Computed values

| Compound | System | Theory | Remark | In 3d CLS (min. of 11 In sites, site BE minus average In BE in the defect-free film) [eV] | Shift in In 3d core-electron binding energy (ΔCEBE) from the In average of the film without defects, maximum of 11 indium sites [eV] | Average In 3d binding energy shift of the 7 In atoms coordinated by 5 O, with respect to the In average in the defect-free film [eV] | Average In 3d binding energy shift of the 4 In atoms coordinated by 6 O, with respect to the In average in the defect-free film [eV] |
|---|---|---|---|---|---|---|---|
| InGaZnO4 in the amorphous state | metal atom (of those within 4 Å) whose 1s level changes most at interstitial H (charge +1) | HSE06 ΔSCF on r2SCAN geometries | not checked against measurements; a learned potential made the glass; without the cell's charged background, about 0.2 eV higher per unit of positive charge; some sites include a lasting rearrangement of the glass | -0.24 | 0.68 | 0.32 | 0.02 |